According to r2SCAN+rVV10, TlNi2Se2 [I4/mmm] (no spin) has a density of 8.15 g/cm³, a cohesive energy of 3.81 eV/atom and a states at Fermi level of 0.89 per eV per atom. According to DFT-r2SCAN, LiMn4Ga8 [I4/mmm] has a volume of 15.4 Å³/atom.